formula & symmetry & system & functional & result \\
\hline
NiAsO₃ & P2₁/c & temperature: 300 & Boltzmann equation in r2SCAN+U & mean phonon Γ/ω (r2SCAN+U, 300 K) 5.9 % \\
bunsenite (NiO) & - & - & Boltzmann equation in r2SCAN+U & mean phonon Γ/ω (r2SCAN+U, 300 K) 1.3 % \\
V₄NiCuO₁₂ & P1̄ & temperature: 300 & Boltzmann equation in r2SCAN+U & mean phonon Γ/ω (r2SCAN+U, 300 K) 3.6 %; wave-like tunneling fraction of the lattice thermal conductivity at room temperature from the Boltzmann transport equation with r2SCAN+U 15.41 % \\
CuMnVO4 & Cmcm & - & Boltzmann equation in r2SCAN+U & mean phonon Γ/ω (r2SCAN+U, 300 K) 14.6 % \\
Mo₃Gd₂O₁₂ & C2/c & - & Boltzmann equation in r2SCAN+U & mean phonon Γ/ω (r2SCAN+U, 300 K) 4.5 % \\
CoZn₄O₅ & P3m1 & - & Boltzmann equation in r2SCAN+U & mean phonon Γ/ω (r2SCAN+U, 300 K) 0.7 % \\
Cu₆CaO₈ & Fm3̄m & temperature: 300 & Boltzmann equation in r2SCAN+U & mean phonon Γ/ω (r2SCAN+U, 300 K) 0.9 %; wave-like tunneling fraction of the lattice thermal conductivity at room temperature from the Boltzmann transport equation with r2SCAN+U 1.86 % \\
MnSn2O6 & Pbcn & temperature: 300 & Boltzmann equation in r2SCAN+U & mean phonon Γ/ω (r2SCAN+U, 300 K) 0.7 %; wave-like tunneling fraction of the lattice thermal conductivity at room temperature from the Boltzmann transport equation with r2SCAN+U 2.61 % \\
GaCuTeO₆ & P4₂nm & temperature: 300 & Boltzmann equation in r2SCAN+U & mean phonon Γ/ω (r2SCAN+U, 300 K) 0.9 %; wave-like tunneling fraction of the lattice thermal conductivity at room temperature from the Boltzmann transport equation with r2SCAN+U 1.57 % \\
cobalt blue (Al₂CoO₄) & - & - & Boltzmann equation in r2SCAN+U & mean phonon Γ/ω (r2SCAN+U, 300 K) 0.8 % \\
MoLaO₃ & Pnma & temperature: 300 & Boltzmann equation in r2SCAN+U & mean phonon Γ/ω (r2SCAN+U, 300 K) 2.2 %; wave-like tunneling fraction of the lattice thermal conductivity at room temperature from the Boltzmann transport equation with r2SCAN+U 7.12 % \\
VMg₂O₃ & P3̄m1 & - & Boltzmann equation in r2SCAN+U & mean phonon Γ/ω (r2SCAN+U, 300 K) 0.6 % \\
CuGd₃O₆ & P1̄ & temperature: 300 & Boltzmann equation in r2SCAN+U & mean phonon Γ/ω (r2SCAN+U, 300 K) 2.6 %; wave-like tunneling fraction of the lattice thermal conductivity at room temperature from the Boltzmann transport equation with r2SCAN+U 12.89 % \\
wolframite-type WMnO₄ & - & temperature: 300 & Boltzmann equation in r2SCAN+U & mean phonon Γ/ω (r2SCAN+U, 300 K) 1.9 %; wave-like tunneling fraction of the lattice thermal conductivity at room temperature from the Boltzmann transport equation with r2SCAN+U 5.43 % \\
TiNiLiO₄ & Imma & temperature: 300 & Boltzmann equation in r2SCAN+U & mean phonon Γ/ω (r2SCAN+U, 300 K) 3.7 %; wave-like tunneling fraction of the lattice thermal conductivity at room temperature from the Boltzmann transport equation with r2SCAN+U 9.10 % \\
VScO₃ & Ibca & temperature: 300 & Boltzmann equation in r2SCAN+U & mean phonon Γ/ω (r2SCAN+U, 300 K) 1.0 %; wave-like tunneling fraction of the lattice thermal conductivity at room temperature from the Boltzmann transport equation with r2SCAN+U 5.37 % \\
GeV2O6 & P42/mnm & temperature: 300 & Boltzmann equation in r2SCAN+U & mean phonon Γ/ω (r2SCAN+U, 300 K) 2.3 %; wave-like tunneling fraction of the lattice thermal conductivity at room temperature from the Boltzmann transport equation with r2SCAN+U 7.00 % \\
MgFeGaO4 & P4122 & temperature: 300 & Boltzmann equation in r2SCAN+U & mean phonon Γ/ω (r2SCAN+U, 300 K) 1.0 %; wave-like tunneling fraction of the lattice thermal conductivity at room temperature from the Boltzmann transport equation with r2SCAN+U 2.01 % \\
Ta₃GdO₉ & P2₁/m & temperature: 300 & Boltzmann equation in r2SCAN+U & mean phonon Γ/ω (r2SCAN+U, 300 K) 2.0 %; wave-like tunneling fraction of the lattice thermal conductivity at room temperature from the Boltzmann transport equation with r2SCAN+U 9.59 % \\